Relaxed structures from a DFT study of these cases:
- N on Si's site with added H near the interface of pseudomorphic Si0.75Ge0.25 on Si(001)
- N on Si's site near the interface of pseudomorphic Si0.75Ge0.25 on Si(001)

They can include metastable forms and reference structures, such as a clean host or a free molecule. Learned potentials proposed many of the starting structures, and made any amorphous part.

A periodic cell (Ge30HNSi209), relaxed in r2SCAN:
241
Lattice="12.174 0 0 0 12.174 0 0 0 32.9198" pbc="T T T"
Si 7.914 0.6 0.689
Si 11.563 1.854 0.693
Si 3.038 3.032 0.712
Si 6.679 4.287 0.691
Ge 10.343 5.475 0.715
Si 1.83 6.684 0.709
Si 5.47 7.925 0.706
Ge 9.12 9.135 0.714
Ge 0.628 10.31 0.691
Si 4.269 11.566 0.716
Ge 0.013 0.026 2.086
Si 3.66 1.215 2.081
Ge 7.309 2.444 2.084
Si 10.967 3.632 2.104
Si 2.407 4.849 2.062
Si 6.104 6.108 2.056
Si 9.75 7.309 2.117
Si 1.231 8.48 2.106
Si 4.858 9.738 2.086
Si 8.472 10.978 2.087
Ge 4.249 5.493 3.439
Si 7.91 6.709 3.435
Si 1.865 0.607 3.465
Si 5.47 1.796 3.462
Si 9.162 3.029 3.476
Si 0.602 4.27 3.457
Si 11.581 7.892 3.471
Si 3.042 9.132 3.463
Si 6.671 10.352 3.46
Ge 10.307 11.567 3.492
Si 6.09 0.001 4.84
Si 0.003 6.073 4.849
Si 3.612 7.315 4.839
Si 7.296 8.514 4.788
Si 10.974 9.708 4.821
Si 2.469 10.969 4.819
Si 9.722 1.241 4.889
Ge 1.211 2.43 4.865
Ge 4.869 3.624 4.877
Ge 8.532 4.878 4.85
Si 7.891 0.636 6.221
Si 10.382 5.465 6.245
Si 1.819 6.674 6.217
Ge 5.481 7.878 6.2
Ge 9.139 9.079 6.194
Ge 0.622 10.359 6.212
Si 4.261 11.611 6.198
Si 11.537 1.819 6.264
Si 3.029 3.043 6.281
Si 6.709 4.25 6.26
Si 0.003 0.015 7.63
Si 3.653 1.218 7.617
Si 7.306 2.435 7.617
Si 10.959 3.647 7.625
Si 2.428 4.872 7.619
Si 6.085 6.05 7.622
Si 9.727 7.252 7.613
Si 1.201 8.488 7.572
Ge 4.883 9.778 7.591
Ge 8.546 10.97 7.608
Si 1.827 0.62 8.984
Si 5.477 1.846 8.972
Si 9.135 3.024 8.987
Si 0.607 4.263 8.992
Si 4.263 5.439 8.98
Si 7.913 6.649 8.968
Ge 11.554 7.918 9.005
Ge 3 9.131 8.978
Si 6.714 10.346 8.987
Si 10.388 11.559 9.016
Si 9.748 1.2 10.349
Si 1.234 2.446 10.346
Si 8.506 4.843 10.339
Ge 6.12 0.013 10.359
Si 4.867 3.639 10.371
Si 0.022 6.071 10.38
Ge 3.659 7.266 10.393
Ge 7.321 8.502 10.371
Si 10.955 9.757 10.427
Si 2.366 10.963 10.354
Si 7.968 0.605 11.749
Si 3.032 3.034 11.727
Si 6.709 4.247 11.719
Ge 10.327 5.501 11.745
Ge 4.219 11.542 11.722
Ge 11.583 1.797 11.754
Si 1.811 6.678 11.774
Si 5.493 7.875 11.778
Si 9.133 9.151 11.792
Si 0.613 10.343 11.785
Si 3.611 1.209 13.09
Si 7.35 2.434 13.069
Si 2.429 4.843 13.117
Si 6.11 6.048 13.125
Si 1.239 8.511 13.134
Ge 10.948 3.655 13.203
Si 9.686 7.321 13.155
Ge 4.883 9.706 13.182
Si 8.532 10.976 13.156
Si 0.028 12.149 13.181
Ge 5.475 1.855 14.367
Si 4.253 5.485 14.412
Si 1.867 0.588 14.524
Si 9.058 3.076 14.545
Si 0.658 4.252 14.534
Si 7.876 6.695 14.538
Ge 11.545 7.938 14.517
Si 10.36 11.569 14.521
Si 3.034 9.071 14.553
Si 6.719 10.397 14.552
H 4.959 3.405 15.798
Si 6.083 0.073 15.881
Ge 9.777 1.255 15.917
Ge 1.442 2.49 15.948
Si 8.297 4.83 15.934
Ge 12.123 6.045 15.938
Si 3.654 7.221 15.907
Si 7.289 8.538 15.899
Si 10.944 9.776 15.923
Si 2.455 10.936 15.9
N 4.828 3.817 16.735
Si 7.898 0.633 17.289
Si 11.67 1.876 17.294
Si 10.201 5.43 17.281
Si 1.822 6.686 17.305
Si 5.464 7.915 17.269
Si 9.116 9.137 17.271
Si 0.615 10.368 17.269
Si 4.275 11.593 17.26
Si 3.305 3.179 17.424
Si 6.438 4.239 17.399
Si 0.014 0.019 18.642
Si 10.944 3.66 18.649
Si 9.719 7.305 18.633
Si 1.22 8.538 18.634
Si 4.865 9.757 18.624
Si 8.505 10.967 18.635
Si 3.684 1.224 18.672
Si 7.284 2.441 18.672
Si 2.435 4.914 18.721
Si 6.06 6.137 18.703
Si 1.832 0.628 20.008
Si 9.126 3.045 20.012
Si 0.586 4.278 20.023
Si 7.914 6.714 20.026
Si 11.56 7.916 19.986
Si 3.042 9.154 20.001
Si 6.689 10.35 20.004
Si 10.344 11.579 19.987
Si 5.491 1.808 20.056
Si 4.25 5.531 20.077
Si 10.951 9.748 21.349
Si 9.733 1.217 21.369
Si 1.209 2.447 21.371
Si 4.868 3.663 21.384
Si 8.521 4.876 21.372
Si 12.166 6.109 21.376
Si 3.641 7.354 21.408
Si 7.3 8.537 21.381
Si 2.435 10.974 21.369
Si 6.093 12.159 21.398
Si 7.92 0.605 22.743
Si 11.559 1.832 22.73
Si 3.036 3.057 22.734
Si 6.697 4.268 22.738
Si 10.343 5.49 22.734
Si 1.812 6.719 22.745
Si 9.133 9.144 22.729
Si 0.601 10.358 22.72
Si 4.256 11.568 22.743
Si 5.479 7.937 22.751
Si 12.169 0.006 24.089
Si 3.646 1.228 24.093
Si 7.305 2.438 24.094
Si 10.954 3.66 24.091
Si 2.429 4.884 24.093
Si 6.085 6.097 24.096
Si 9.735 7.316 24.093
Si 1.204 8.541 24.1
Si 4.867 9.753 24.112
Si 8.528 10.961 24.104
Si 1.821 0.616 25.451
Si 5.476 1.833 25.451
Si 9.13 3.049 25.453
Si 0.605 4.27 25.453
Si 4.257 5.486 25.451
Si 7.912 6.704 25.455
Si 11.556 7.924 25.459
Si 3.036 9.14 25.458
Si 6.697 10.358 25.462
Si 10.351 11.573 25.461
Si 6.084 0.01 26.817
Si 9.739 1.226 26.819
Si 1.215 2.443 26.813
Si 4.867 3.658 26.81
Si 8.518 4.874 26.813
Si 12.169 6.095 26.815
Si 3.647 7.311 26.811
Si 7.304 8.528 26.817
Si 10.954 9.747 26.822
Si 2.431 10.967 26.815
Si 7.909 0.616 28.175
Si 11.566 1.835 28.178
Si 3.043 3.05 28.171
Si 6.691 4.263 28.172
Si 10.343 5.48 28.174
Si 1.824 6.702 28.172
Si 5.475 7.915 28.168
Si 9.127 9.138 28.179
Si 0.609 10.354 28.176
Si 4.257 11.573 28.175
Si 0.003 0.007 29.533
Si 3.651 1.226 29.537
Si 7.298 2.438 29.537
Si 10.955 3.659 29.542
Si 2.435 4.876 29.531
Si 6.077 6.088 29.53
Si 9.732 7.305 29.53
Si 1.22 8.528 29.534
Si 4.87 9.74 29.526
Si 8.518 10.965 29.537
Si 1.827 0.613 30.897
Si 5.473 1.831 30.904
Si 9.123 3.043 30.896
Si 0.615 4.267 30.894
Si 4.255 5.482 30.9
Si 7.901 6.698 30.886
Si 11.563 7.91 30.882
Si 3.053 9.128 30.892
Si 6.689 10.353 30.892
Si 10.35 11.576 30.889
Si 8.494 4.869 32.241
Si 0.018 6.099 32.248
Si 7.275 8.517 32.243
Si 10.952 9.738 32.223
Si 2.472 10.963 32.242
Si 6.085 0 32.261
Si 9.741 1.22 32.261
Si 1.219 2.44 32.257
Si 4.856 3.656 32.266
Si 3.649 7.306 32.267

A periodic cell (Ge30HNSi209, charge -1, net moment 1 μB), relaxed in r2SCAN:
241
Lattice="12.174 0 0 0 12.174 0 0 0 32.9198" pbc="T T T"
Si 7.913 0.601 0.689
Si 11.562 1.854 0.692
Si 3.038 3.033 0.711
Si 6.679 4.287 0.691
Ge 10.344 5.476 0.714
Si 1.83 6.684 0.709
Si 5.47 7.926 0.706
Ge 9.12 9.136 0.714
Ge 0.628 10.31 0.692
Si 4.268 11.567 0.716
Ge 0.012 0.027 2.088
Si 3.659 1.216 2.082
Ge 7.309 2.445 2.085
Si 10.967 3.632 2.103
Si 2.407 4.85 2.062
Si 6.104 6.108 2.057
Si 9.749 7.309 2.118
Si 1.231 8.48 2.107
Si 4.858 9.738 2.085
Si 8.472 10.979 2.087
Ge 4.249 5.493 3.44
Si 7.91 6.709 3.437
Si 1.864 0.608 3.467
Si 5.469 1.797 3.463
Si 9.163 3.031 3.476
Si 0.602 4.27 3.457
Si 11.581 7.893 3.472
Si 3.043 9.132 3.463
Si 6.67 10.353 3.46
Ge 10.306 11.568 3.494
Si 6.089 0.002 4.841
Si 0.002 6.072 4.849
Si 3.612 7.315 4.841
Si 7.294 8.516 4.787
Si 10.974 9.708 4.823
Si 2.47 10.969 4.819
Si 9.722 1.244 4.889
Ge 1.21 2.431 4.868
Ge 4.869 3.624 4.88
Ge 8.531 4.878 4.854
Si 7.892 0.641 6.221
Si 10.383 5.464 6.249
Si 1.818 6.671 6.217
Ge 5.481 7.879 6.203
Ge 9.135 9.081 6.194
Ge 0.625 10.358 6.212
Si 4.261 11.611 6.2
Si 11.535 1.82 6.267
Si 3.03 3.043 6.285
Si 6.709 4.25 6.265
Si 0.008 0.015 7.631
Si 3.655 1.218 7.622
Si 7.305 2.435 7.622
Si 10.958 3.647 7.633
Si 2.428 4.872 7.623
Si 6.083 6.051 7.627
Si 9.719 7.252 7.612
Si 1.201 8.485 7.571
Ge 4.881 9.779 7.594
Ge 8.547 10.975 7.606
Si 1.829 0.622 8.99
Si 5.477 1.845 8.98
Si 9.132 3.025 8.994
Si 0.609 4.262 8.999
Si 4.263 5.44 8.986
Si 7.91 6.647 8.974
Ge 11.547 7.919 8.998
Ge 2.998 9.126 8.979
Si 6.717 10.354 8.984
Si 10.392 11.561 9.013
Si 9.751 1.196 10.348
Ge 6.12 0.01 10.367
Si 1.247 2.449 10.359
Si 4.867 3.639 10.379
Si 8.493 4.839 10.353
Si 0.014 6.078 10.373
Ge 3.658 7.267 10.4
Ge 7.318 8.51 10.364
Si 10.955 9.758 10.425
Si 2.371 10.959 10.352
Si 3.043 3.035 11.749
Si 6.7 4.234 11.741
Ge 10.325 5.497 11.745
Ge 4.211 11.546 11.729
Si 7.974 0.607 11.751
Ge 11.584 1.799 11.754
Si 1.798 6.676 11.77
Si 5.504 7.873 11.777
Si 9.133 9.148 11.79
Si 0.614 10.346 11.783
Si 3.658 1.21 13.104
Si 7.322 2.402 13.081
Si 2.436 4.867 13.114
Si 6.087 6.053 13.122
Si 1.24 8.516 13.13
Ge 10.947 3.653 13.208
Si 9.679 7.315 13.155
Ge 4.884 9.704 13.177
Si 8.532 10.97 13.154
Si 0.036 12.154 13.182
Ge 5.463 1.913 14.448
Si 4.24 5.513 14.427
Si 1.881 0.61 14.512
Si 9.046 3.063 14.533
Si 0.666 4.26 14.526
Si 7.868 6.672 14.531
Ge 11.542 7.939 14.511
Si 10.363 11.568 14.516
Si 3.026 9.098 14.557
Si 6.727 10.372 14.556
Si 6.091 0.053 15.847
Ge 9.778 1.252 15.913
Ge 1.457 2.505 15.945
H 4.982 3.345 15.874
Si 8.285 4.811 15.932
Ge 12.12 6.046 15.932
Si 3.641 7.255 15.889
Si 7.293 8.515 15.89
Si 10.944 9.776 15.919
Si 2.452 10.962 15.891
N 4.834 3.801 16.808
Si 4.287 11.594 17.245
Si 7.891 0.622 17.274
Si 11.678 1.879 17.283
Si 10.194 5.425 17.271
Si 1.824 6.693 17.296
Si 5.458 7.915 17.26
Si 9.114 9.132 17.264
Si 0.618 10.373 17.262
Si 3.31 3.186 17.445
Si 6.433 4.235 17.419
Si 0.014 0.021 18.636
Si 10.945 3.659 18.643
Si 9.719 7.301 18.627
Si 1.219 8.541 18.628
Si 4.865 9.758 18.615
Si 8.506 10.966 18.627
Si 3.682 1.215 18.668
Si 7.294 2.431 18.669
Si 2.429 4.924 18.721
Si 6.06 6.145 18.702
Si 1.833 0.622 20.005
Si 5.492 1.806 20.048
Si 9.13 3.04 20.009
Si 0.584 4.282 20.02
Si 7.914 6.718 20.024
Si 11.559 7.916 19.98
Si 3.044 9.154 19.994
Si 6.688 10.351 19.997
Si 10.344 11.577 19.982
Si 4.249 5.535 20.074
Si 10.951 9.748 21.345
Si 9.737 1.215 21.368
Si 1.21 2.446 21.364
Si 4.868 3.662 21.377
Si 8.521 4.875 21.365
Si 12.163 6.11 21.374
Si 3.64 7.355 21.406
Si 7.3 8.541 21.378
Si 2.434 10.97 21.367
Si 6.093 12.16 21.394
Si 7.92 0.606 22.739
Si 11.562 1.831 22.727
Si 3.037 3.057 22.728
Si 6.697 4.269 22.732
Si 10.341 5.491 22.731
Si 1.811 6.72 22.742
Si 5.479 7.939 22.748
Si 9.133 9.147 22.727
Si 0.601 10.355 22.718
Si 4.256 11.568 22.739
Si 12.171 0.005 24.087
Si 3.647 1.228 24.088
Si 7.305 2.439 24.089
Si 10.954 3.66 24.086
Si 2.428 4.883 24.088
Si 6.085 6.097 24.091
Si 9.733 7.317 24.09
Si 1.203 8.54 24.099
Si 4.867 9.754 24.11
Si 8.528 10.963 24.103
Si 1.822 0.616 25.449
Si 5.476 1.833 25.447
Si 9.13 3.05 25.45
Si 0.604 4.27 25.449
Si 4.257 5.487 25.447
Si 7.91 6.705 25.452
Si 11.555 7.924 25.457
Si 3.036 9.14 25.456
Si 6.697 10.359 25.46
Si 10.352 11.574 25.459
Si 6.084 0.011 26.815
Si 9.739 1.227 26.817
Si 1.214 2.444 26.81
Si 4.867 3.659 26.806
Si 8.518 4.875 26.81
Si 12.168 6.094 26.813
Si 3.647 7.311 26.809
Si 7.303 8.528 26.815
Si 10.953 9.748 26.82
Si 2.432 10.968 26.814
Si 7.909 0.617 28.174
Si 11.566 1.836 28.176
Si 3.043 3.05 28.169
Si 6.69 4.264 28.17
Si 10.342 5.48 28.172
Si 1.824 6.702 28.17
Si 5.475 7.916 28.167
Si 9.127 9.139 28.177
Si 0.609 10.355 28.174
Si 4.258 11.574 28.174
Si 0.002 0.007 29.532
Si 3.65 1.227 29.535
Si 7.297 2.439 29.535
Si 10.954 3.659 29.541
Si 2.434 4.877 29.529
Si 6.077 6.089 29.529
Si 9.732 7.306 29.529
Si 1.22 8.529 29.532
Si 4.87 9.741 29.525
Si 8.517 10.966 29.536
Si 1.827 0.614 30.896
Si 5.473 1.831 30.903
Si 9.123 3.044 30.895
Si 0.615 4.268 30.893
Si 4.255 5.483 30.898
Si 7.901 6.699 30.885
Si 11.563 7.911 30.881
Si 3.052 9.129 30.892
Si 6.689 10.353 30.891
Si 10.349 11.577 30.888
Si 8.494 4.87 32.24
Si 0.018 6.1 32.247
Si 7.275 8.518 32.243
Si 10.952 9.738 32.223
Si 2.471 10.964 32.242
Si 6.084 0.001 32.26
Si 9.74 1.221 32.261
Si 1.219 2.44 32.256
Si 4.856 3.656 32.265
Si 3.649 7.306 32.267

A periodic cell (Ge30HNSi209, charge +1, net moment 1 μB), relaxed in r2SCAN:
241
Lattice="12.174 0 0 0 12.174 0 0 0 32.9198" pbc="T T T"
Si 7.918 0.603 0.693
Si 11.567 1.86 0.699
Si 3.04 3.036 0.715
Si 6.682 4.291 0.696
Ge 10.345 5.48 0.72
Si 1.831 6.689 0.712
Si 5.471 7.929 0.711
Ge 9.123 9.139 0.718
Ge 0.63 10.314 0.695
Si 4.273 11.568 0.719
Ge 0.023 0.033 2.092
Si 3.669 1.221 2.085
Ge 7.32 2.449 2.089
Si 10.979 3.642 2.113
Si 2.416 4.858 2.066
Si 6.114 6.115 2.062
Si 9.759 7.317 2.125
Si 1.238 8.488 2.112
Si 4.867 9.744 2.094
Si 8.483 10.984 2.094
Ge 4.259 5.505 3.444
Si 7.922 6.718 3.445
Si 1.875 0.616 3.473
Si 5.481 1.803 3.467
Si 9.174 3.037 3.484
Si 0.616 4.287 3.468
Si 11.591 7.904 3.483
Si 3.05 9.143 3.472
Si 6.685 10.358 3.47
Ge 10.32 11.577 3.502
Si 6.105 0.009 4.846
Si 3.629 7.329 4.848
Si 7.317 8.525 4.805
Si 10.991 9.722 4.837
Si 2.482 10.982 4.834
Si 9.739 1.252 4.901
Ge 1.229 2.445 4.871
Ge 4.887 3.635 4.88
Ge 8.551 4.889 4.86
Si 0.026 6.094 4.867
Si 7.906 0.646 6.23
Si 1.845 6.703 6.241
Ge 5.497 7.895 6.213
Ge 9.162 9.09 6.217
Ge 0.638 10.377 6.235
Si 4.28 11.621 6.21
Si 11.559 1.837 6.273
Si 3.05 3.06 6.287
Si 6.726 4.262 6.266
Si 10.403 5.478 6.257
Si 0.023 0.042 7.65
Si 3.679 1.236 7.623
Si 7.327 2.449 7.623
Si 10.988 3.664 7.639
Si 2.455 4.89 7.628
Si 6.107 6.065 7.628
Si 9.766 7.262 7.634
Si 1.24 8.522 7.609
Ge 4.903 9.794 7.612
Ge 8.559 10.985 7.627
Si 1.861 0.64 8.996
Si 5.5 1.866 8.982
Si 9.157 3.04 8.99
Si 0.642 4.28 9.006
Si 4.288 5.46 8.992
Si 7.936 6.669 8.97
Ge 11.603 7.916 9.035
Ge 3.038 9.172 9.035
Si 6.729 10.363 9.015
Si 10.4 11.588 9.03
Si 8.54 4.865 10.333
Ge 6.135 0.042 10.386
Si 9.757 1.23 10.373
Si 1.277 2.464 10.355
Si 4.898 3.659 10.381
Si 0.094 6.072 10.425
Ge 3.687 7.276 10.422
Ge 7.342 8.51 10.387
Si 10.985 9.777 10.415
Si 2.413 11.026 10.415
Ge 11.624 1.799 11.742
Si 6.738 4.291 11.716
Ge 10.36 5.523 11.735
Si 7.968 0.642 11.789
Si 3.069 3.069 11.752
Si 5.518 7.888 11.804
Si 9.163 9.186 11.776
Si 0.639 10.342 11.783
Ge 4.266 11.626 11.822
Si 1.893 6.645 11.861
Si 7.395 2.519 13.098
Si 6.169 6.074 13.147
Si 9.746 7.367 13.124
Si 1.275 8.515 13.135
Si 3.63 1.323 13.208
Ge 11.02 3.672 13.159
Si 2.572 4.814 13.244
Ge 4.897 9.721 13.197
Si 8.545 10.994 13.157
Si 0.035 12.138 13.165
Si 1.85 0.547 14.537
Ge 5.551 2.005 14.538
Si 9.156 3.101 14.52
Si 0.692 4.251 14.536
Si 7.951 6.772 14.502
Ge 11.584 7.951 14.512
Si 6.721 10.437 14.548
Si 10.37 11.567 14.52
Si 4.493 5.328 14.614
Si 3.062 9.034 14.561
N 5.258 3.894 15.649
Si 8.518 4.924 15.847
Ge 9.696 1.226 15.901
Ge 1.174 2.375 15.918
Ge 0.011 6.061 15.924
Si 3.708 7.187 15.922
Si 7.302 8.577 15.898
Si 10.947 9.772 15.92
Si 2.442 10.888 15.905
Si 6.053 0.074 15.951
H 4.441 3.567 16.223
Si 6.578 4.274 17.005
Si 7.871 0.598 17.307
Si 11.508 1.811 17.331
Si 10.304 5.466 17.288
Si 1.856 6.679 17.302
Si 5.479 7.939 17.263
Si 9.124 9.14 17.271
Si 0.601 10.346 17.278
Si 4.229 11.56 17.275
Si 2.81 2.95 17.508
Si 7.186 2.479 18.523
Si 6.025 6.041 18.537
Si 9.713 7.303 18.631
Si 1.21 8.515 18.637
Si 4.852 9.742 18.639
Si 3.615 1.152 18.706
Si 10.905 3.652 18.655
Si 2.375 4.879 18.711
Si 8.496 10.945 18.651
Si 12.149 12.155 18.657
Si 9.03 3.061 19.946
Si 7.863 6.65 19.941
Si 1.772 0.579 20.05
Si 5.452 1.829 19.996
Si 0.537 4.261 20.045
Si 4.247 5.468 19.997
Si 11.544 7.905 19.994
Si 3.024 9.131 20.003
Si 6.671 10.338 20.005
Si 10.316 11.555 20.009
Si 9.676 1.229 21.325
Si 8.478 4.866 21.349
Si 7.264 8.484 21.331
Si 6.07 -0.001 21.357
Si 1.179 2.43 21.379
Si 4.843 3.647 21.365
Si 12.13 6.097 21.387
Si 3.635 7.299 21.357
Si 10.929 9.725 21.362
Si 2.405 10.931 21.392
Si 7.887 0.601 22.723
Si 11.507 1.828 22.71
Si 3.014 3.042 22.727
Si 6.667 4.254 22.726
Si 10.301 5.473 22.726
Si 1.804 6.692 22.722
Si 5.454 7.904 22.722
Si 9.094 9.101 22.703
Si 0.572 10.331 22.738
Si 4.24 11.567 22.723
Si 12.133 0 24.075
Si 3.628 1.216 24.085
Si 7.282 2.428 24.085
Si 10.923 3.65 24.085
Si 2.411 4.869 24.087
Si 6.062 6.081 24.088
Si 9.706 7.297 24.09
Si 1.195 8.511 24.094
Si 4.853 9.737 24.08
Si 8.497 10.938 24.07
Si 1.794 0.61 25.436
Si 5.456 1.823 25.446
Si 0.583 4.258 25.443
Si 4.238 5.475 25.448
Si 11.54 7.902 25.448
Si 3.026 9.131 25.443
Si 6.676 10.342 25.444
Si 10.319 11.553 25.442
Si 9.105 3.037 25.451
Si 7.887 6.689 25.453
Si 9.719 1.21 26.808
Si 1.199 2.435 26.806
Si 4.853 3.649 26.808
Si 8.501 4.862 26.813
Si 12.154 6.081 26.812
Si 3.636 7.306 26.805
Si 7.288 8.52 26.81
Si 10.94 9.734 26.807
Si 2.415 10.96 26.8
Si 6.07 12.171 26.806
Si 7.894 0.606 28.171
Si 11.55 1.824 28.169
Si 3.029 3.043 28.168
Si 6.676 4.256 28.174
Si 10.329 5.47 28.173
Si 1.812 6.697 28.166
Si 5.463 7.91 28.167
Si 9.116 9.129 28.171
Si 0.596 10.347 28.165
Si 4.242 11.567 28.166
Si 12.171 0 29.528
Si 3.644 1.222 29.533
Si 7.29 2.431 29.536
Si 10.947 3.65 29.539
Si 2.428 4.874 29.528
Si 6.07 6.085 29.531
Si 9.725 7.3 29.529
Si 1.212 8.525 29.529
Si 4.862 9.738 29.523
Si 8.513 10.959 29.534
Si 1.822 0.61 30.895
Si 5.467 1.828 30.904
Si 9.118 3.039 30.897
Si 0.609 4.265 30.893
Si 4.249 5.481 30.901
Si 7.896 6.697 30.888
Si 11.558 7.909 30.88
Si 3.046 9.127 30.89
Si 6.684 10.351 30.89
Si 10.346 11.574 30.888
Si 8.495 4.869 32.243
Si 0.018 6.1 32.249
Si 7.275 8.519 32.246
Si 10.953 9.739 32.225
Si 2.473 10.963 32.244
Si 6.087 0 32.263
Si 9.744 1.221 32.265
Si 1.22 2.441 32.258
Si 4.857 3.657 32.268
Si 3.649 7.308 32.269
